monoclinic Cu2MgSe3SnTe in Cm was studied in SevenNet-l3i5 (machine-learned potential), where its shear modulus (VRH average) equals 17.08 GPa, its E_VRH equals 46.24 GPa, its ν (Hill average) equals 0.354, its polycrystalline longitudinal sound velocity equals 3.870 km s⁻¹, its aggregate shear-wave velocity VS equals 1.841 km s⁻¹ and its Debye temperature derived from elastic moduli equals 207.8 K.
orthorhombic BrClLuS2Sc in Pmm2 was studied in optB86b-vdW, where its calculated energy gap equals 2.06 eV.
monoclinic AsBaSbSrZn in Pm was studied in HLE17, where its directionally averaged hole effective mass (harmonic mean) equals 0.243 mₑ.
Within r2SCAN meta-GGA, tetragonal MgPdPt4Sb in P4/mmm is found to have a unit cell dimension a of 3.960 Å, a c-axis lattice parameter of 7.543 Å, a density ρ of 14.50 g/cm^3 and a mean nearest-neighbour (NN) spacing of 2.710 Å.